## C11H9BrN2O2 (P-1)
r²SCAN+rVV10 results
electron DOS effective mass: 5.6 m_0
effective conduction band density of states (300 K): 3.3e+20 cm⁻³
gap to the next-higher conduction band: 0.11 eV
effective hole mass: 5.8 m_0
mh* (DOS): 6.2 m_0
effective density of states at the valence band edge at room temperature: 3.9e+20 cm⁻³

## Li2PuSe3 (C2/m)
r²SCAN results
electron DOS effective mass: 11 m_0
effective conduction band density of states (300 K): 8.6e+20 cm⁻³
spacing of the two lowest conduction bands in the spin channel of the CBM: 0.00 eV
effective hole mass: 2.1 m_0
mh* (DOS): 4.1 m_0
effective density of states at the valence band edge at room temperature: 2e+20 cm⁻³

## DyPm2K3Se6 (C2/m)
r²SCAN+rVV10 results
electron DOS effective mass: 1.4 m_0
effective conduction band density of states (300 K): 3.9e+19 cm⁻³
gap to the next-higher conduction band: 0.36 eV
effective hole mass: 0.71 m_0
mh* (DOS): 1.4 m_0
effective density of states at the valence band edge at room temperature: 3.9e+19 cm⁻³

## CuLaSrSeS2 (Cmcm)
r²SCAN+rVV10 results
electron DOS effective mass: 0.92 m_0
effective conduction band density of states (300 K): 2.2e+19 cm⁻³
gap to the next-higher conduction band: 0.32 eV
effective hole mass: 1.5 m_0
mh* (DOS): 2.1 m_0
effective density of states at the valence band edge at room temperature: 7.5e+19 cm⁻³

## Ni6O7 (P-1)
r²SCAN+U results
electron DOS effective mass: 3.5 m_0
effective conduction band density of states (300 K): 1.6e+20 cm⁻³
spacing of the two lowest conduction bands in the spin channel of the CBM: 0.00 eV
effective hole mass: 5.0 m_0
mh* (DOS): 3.9 m_0
effective density of states at the valence band edge at room temperature: 1.9e+20 cm⁻³

## triclinic SmBO3
r²SCAN results
electron DOS effective mass: 5.3 m_0
effective conduction band density of states (300 K): 3.1e+20 cm⁻³
gap to the next-higher conduction band: 0.15 eV
effective hole mass: 2.6 m_0
mh* (DOS): 3.2 m_0
effective density of states at the valence band edge at room temperature: 1.4e+20 cm⁻³

## TaCa2Tl3S6 (C2/m)
r²SCAN+rVV10 results
electron DOS effective mass: 0.95 m_0
effective conduction band density of states (300 K): 2.3e+19 cm⁻³
gap to the next-higher conduction band: 0.20 eV
effective hole mass: 0.29 m_0
mh* (DOS): 0.33 m_0
effective density of states at the valence band edge at room temperature: 4.8e+18 cm⁻³

## PrH2Cl (R-3m)
r²SCAN+rVV10 results
electron DOS effective mass: 5.6 m_0
effective conduction band density of states (300 K): 3.4e+20 cm⁻³
gap to the next-higher conduction band: 0.00 eV
effective hole mass: 0.27 m_0
mh* (DOS): 0.80 m_0
effective density of states at the valence band edge at room temperature: 1.8e+19 cm⁻³

## BaPtCm2O5 (P4/mbm)
r²SCAN results
electron DOS effective mass: 4.7 m_0
effective conduction band density of states (300 K): 2.6e+20 cm⁻³
spacing of the two lowest conduction bands in the spin channel of the CBM: 0.00 eV
effective hole mass: 5.5 m_0
mh* (DOS): 15 m_0
effective density of states at the valence band edge at room temperature: 1.4e+21 cm⁻³

## C7H9ClN4O (P-1)
r²SCAN+rVV10 results
electron DOS effective mass: 7.7 m_0
effective conduction band density of states (300 K): 5.4e+20 cm⁻³
gap to the next-higher conduction band: 0.01 eV
effective hole mass: 13 m_0
mh* (DOS): 10 m_0
effective density of states at the valence band edge at room temperature: 8.1e+20 cm⁻³

## SmOI (P4/nmm)
r²SCAN+rVV10 results
electron DOS effective mass: 4.9 m_0
effective conduction band density of states (300 K): 2.7e+20 cm⁻³
gap to the next-higher conduction band: 0.00 eV
effective hole mass: 0.79 m_0
mh* (DOS): 4.0 m_0
effective density of states at the valence band edge at room temperature: 2e+20 cm⁻³

## Pb2NaKCl6 (R3)
r²SCAN+rVV10 results
electron DOS effective mass: 3.9 m_0
effective conduction band density of states (300 K): 2e+20 cm⁻³
gap to the next-higher conduction band: 0.02 eV
effective hole mass: 0.83 m_0
mh* (DOS): 0.80 m_0
effective density of states at the valence band edge at room temperature: 1.8e+19 cm⁻³

## C10H6N2O4 (P-1)
r²SCAN+rVV10 results
electron DOS effective mass: 10 m_0
effective conduction band density of states (300 K): 8.1e+20 cm⁻³
gap to the next-higher conduction band: 0.01 eV
effective hole mass: 5.2 m_0
mh* (DOS): 7.5 m_0
effective density of states at the valence band edge at room temperature: 5.2e+20 cm⁻³

## TaInF6 (R-3m)
r²SCAN results
electron DOS effective mass: 8.2 m_0
effective conduction band density of states (300 K): 5.9e+20 cm⁻³
gap to the next-higher conduction band: 0.01 eV
effective hole mass: 1.6 m_0
mh* (DOS): 1.5 m_0
effective density of states at the valence band edge at room temperature: 4.5e+19 cm⁻³

## C21H17ClFN3O2 (P1)
r²SCAN+rVV10 results
electron DOS effective mass: 14 m_0
effective conduction band density of states (300 K): 1.3e+21 cm⁻³
gap to the next-higher conduction band: 0.14 eV
effective hole mass: 6.4 m_0
mh* (DOS): 6.7 m_0
effective density of states at the valence band edge at room temperature: 4.3e+20 cm⁻³

## CoTl3Rb3Br8 (R-3m)
r²SCAN+U+rVV10 results
electron DOS effective mass: 6.0 m_0
effective conduction band density of states (300 K): 3.7e+20 cm⁻³
spacing of the two lowest conduction bands in the spin channel of the CBM: 0.31 eV
energy offset to the CBM of the other spin channel: 1.05 eV
effective hole mass: 1.8 m_0
mh* (DOS): 2.5 m_0